First-principles data

compound & symmetry & system & method & remark & defect formation energy [eV] \\
\hline
ordered In0.125Al0.875N & Pm & neutral point defect Vac_N (site 5 of 8), 32 atoms per supercell, pure elements as reference & HSE & doubtful: it includes the strain energy of another functional's geometry & 5.9 \\
Ag7Pt5 & Pm & neutral point defect Pt_Ag (site 3 of 7), 36-atom simulation cell, Pt-rich chemical potentials & HSE & doubtful: it includes the strain energy of another functional's geometry & 0.1 \\
AlPSiS & - & neutral Si vacancy in a sheet, 48-atom cell, from the pure elements & WC & doubtful: it includes the strain energy of another functional's geometry & 1.7 \\
ordered In0.8Al0.2P0.8Sb0.2 & Cm & neutral point defect Al_i, 30 atoms per supercell, pure elements as reference & PET-OMat-S (machine-learned potential) & - & 1.7 \\
ordered ZnSe0.25Te0.75 & Pmm2 & neutral point defect Vac_Te (site 2 of 2), 32 atoms per supercell, pure elements as reference & WC & doubtful: it includes the strain energy of another functional's geometry & 3.2 \\
AlCuCe & P-62m & neutral point defect Vac_Cu (next to 3 Al and 6 Ce), 27 atoms per supercell, pure elements as reference & GGA-PBEsol & - & 0.8 \\
Ga8InAg6 & R-3 & neutral point defect Vac_Ga (9-fold site), 30 atoms per supercell, pure elements as reference & PET-OMAD-S (machine-learned potential) & - & 0.5 \\
ordered W0.0625Mo0.9375 & Cmmm & neutral point defect Vac_Mo (site 1 of 7), 32-atom simulation cell, W-rich chemical potentials & GGA-PBEsol & - & 3.1 \\
Li2CdGe & Fm-3m & neutral Cd-on-Li antisite, 32-atom cell, from the pure elements & MACE-MPA-0 (machine-learned potential) & - & 0.9 \\
Pb5Mg3S7Se & Cm & neutral point defect Se_Pb (site 2 of 5), 48 atoms per supercell, pure elements as reference & DFT-LDA & doubtful: it includes the strain energy of another functional's geometry & 2.1 \\
CuAu3Ba2 & Fmmm & neutral point defect Vac_Cu, 36 atoms per supercell, pure elements as reference & GGA-PBEsol & - & 0.0 \\
Cu7Zn & Fm-3m & neutral Cu vacancy (next to 12 Cu), 32-atom cell, Cu-rich & PET-OMat-S (machine-learned potential) & - & 1.1 \\